Computed values

compound; space group; functional; result
InGaSSe; R3m; PET-OMat-S+D3(BJ) (machine-learned potential); "C44 10.86 GPa; Poisson's ratio from the Hill-averaged bulk and shear moduli 0.250"
TiCo3Al2; P4/mmm; MACE-MPA-0 (machine-learned potential); "C44 113.8 GPa; Poisson's ratio from the Hill-averaged bulk and shear moduli 0.284; isotropic aggregate V_P 6.760 km/s; polycrystalline shear wave velocity 3.714 km/s; θ_D from the mean sound velocity 535.9 K"
Al2Ag2Sr; P4/nmm, no. 129; PET-OMat-S (machine-learned potential); "C44 22.75 GPa; Poisson's ratio from the Hill-averaged bulk and shear moduli 0.352; isotropic aggregate V_P 3.870 km/s; polycrystalline shear wave velocity 1.847 km/s; θ_D from the mean sound velocity 219.4 K"
Al3PtY3Si2; P-62m, no. 189; PET-OMAD-S (machine-learned potential); "C44 82.75 GPa; Poisson's ratio from the Hill-averaged bulk and shear moduli 0.233; isotropic aggregate V_P 5.554 km/s; polycrystalline shear wave velocity 3.276 km/s; θ_D from the mean sound velocity 405.4 K"
Pb3Mg2S3Se2; R3m, no. 160; PET-OMAD-S (machine-learned potential); "C44 40.47 GPa; Poisson's ratio from the Hill-averaged bulk and shear moduli 0.287; isotropic aggregate V_P 3.796 km/s; polycrystalline shear wave velocity 2.075 km/s; θ_D from the mean sound velocity 240.9 K"
Ag6Y2Ca; P6/mmm, no. 191; PET-OMat-S (machine-learned potential); "C44 15.73 GPa; Poisson's ratio from the Hill-averaged bulk and shear moduli 0.363; isotropic aggregate V_P 3.354 km/s; polycrystalline shear wave velocity 1.555 km/s; θ_D from the mean sound velocity 183.9 K"
MnSi2; I4/mmm, no. 139; SevenNet-0 (machine-learned potential); "C44 83.06 GPa; Poisson's ratio from the Hill-averaged bulk and shear moduli 0.349"
Si5C3; I-42m, no. 121; GGA-PBEsol; "C44 163.2 GPa; Poisson's ratio from the Hill-averaged bulk and shear moduli 0.199; estimated Vickers hardness (empirical correlation) 19.35 GPa; isotropic aggregate V_P 10.76 km/s; polycrystalline shear wave velocity 6.594 km/s; θ_D from the mean sound velocity 935.6 K"